Q: What does AM05 give for TaMo (space group Pm-3m) (remark: doubtful)?
A: The mean Fermi velocity ⟨vF⟩ is 8.029 10⁵ m/s.